Computed values

We ran PBEsol ΔSCF on r²SCAN+rVV10 geometries on a C atom (bonded to 3 H and N; one of 2 alike) of intact adsorbed AlH3(NEtMe2) on low-cristobalite SiO₂ (101) facet terminated by single silanols at 4.9/nm² (adsorbate coverage of 0.61 per nm²) (remark: not checked against measurements) and found that its core-level C 1s binding-energy shift (relative to C bonded to 3 H and N in gaseous AlH3(NEtMe2)) is -0.36 eV.